DFT results

compound; system; functional; remark; result
bare Ru(0001); "reaction RuO4 → RuO4* (between the inhibitors) at a full inhibitor layer of butanethiol (bound by BuSH → C4H9S* + ½ H2; 5.7 per nm²), 1.57 nm² cell"; rev-vdW-DF2//r2SCAN+rVV10; "not checked against measurements; the inhibitors move aside, over an unknown barrier; the top may be a constrained point on the way into the layer"; transition-state energy (relative to the separated reactants) 0.52 eV
methylated amorphous SiO₂ with 2.8 Si-CH₃/nm² and 1.4 OH/nm² (model of SiOCH); "reaction C-H* + RuO4 → C-(RuO4·H)* at a full inhibitor layer of butanoic acid (bound by nPrCOOH + OH* → C4H7O2* + H2O; 0.7 per nm²), slab cell with a surface area of 1.45 nm²"; HSE06-D3(BJ)//r2SCAN+rVV10; "not checked against measurements; one patch of a glass that a learned potential made; the slab may have a lower form"; "transition-state energy (relative to the separated reactants) 0.68 eV; activation barrier (from the adsorbed state) 1.16 eV; shift of the transition-state energy by the inhibitor (inhibited less uninhibited surface, each at its best site) 0.09 eV; reaction energy (from the separated reactants to the adsorbed products) -1.70 eV"
NH₂/NH-terminated amorphous Si₃N₄ (4.3 NH₂/nm², 4.3 NH/nm²); "reaction [C5H7O2]* + HfCp2Cl2 → Cl* + [C5H7O2]Hf(C5H5)2Cl (HfCp2Cl2 = dichlorobis(cyclopentadienyl)hafnium) at a full inhibitor layer of acetylacetone (enol) (bound by Hacac + NH2* → C5H7O2* + NH3; 3.4 per nm²), slab cell with a surface area of 1.16 nm²"; r2SCAN+rVV10; "not checked against measurements; from a constrained structure, not a true saddle; its edge-sharing tetrahedra may be unusually reactive; one patch of a glass that a learned potential made; the slab has a lower form"; "transition-state energy (relative to the separated reactants) 5.01 eV; activation barrier (from the adsorbed state) 5.75 eV"
amorphous Al2O3 with 7.2 OH per nm²; "reaction O-H* + Mo(NtBu)2(NMe2)2 → O-Mo(NtBu)2(NMe2)* + HNMe2 (Mo(NtBu)2(NMe2)2 = bis(tert-butylimido)bis(dimethylamido)molybdenum) at a full inhibitor layer of butylphosphonic acid (bound by BuPO3H2 + OH* → PC4H10O3* + H2O; 5.4 per nm²), less one molecule per cell,, 1.11 nm² cell"; r2SCAN+rVV10; "not checked against measurements; from a constrained structure, not a true saddle; one patch of a glass that a learned potential made; the reference layer relaxed to a lower form; the slab has a lower form"; "transition-state energy (relative to the separated reactants) 7.50 eV; shift of the transition-state energy by the inhibitor (inhibited less uninhibited surface, each at its best site) 8.68 eV"
clean (110) surface of tungsten; "reaction AlMe3 → C3H8Al* + H* (by C-H scission; AlMe3 = trimethylaluminium) at a full inhibitor layer of bis(dimethylamino)dimethylsilane (bound by SiMe2(NMe2)2 → SiC4H12N* + C2H6N*; 1.3 per nm²), slab cell with a surface area of 1.48 nm²"; r2SCAN+rVV10; "not checked against measurements; a higher saddle may lie on the way; from a constrained structure, not a true saddle; the top may be a constrained point on the way into the layer"; "transition-state energy (relative to the separated reactants) 0.09 eV; shift of the transition-state energy by the inhibitor (inhibited less uninhibited surface, each at its best site) 1.91 eV"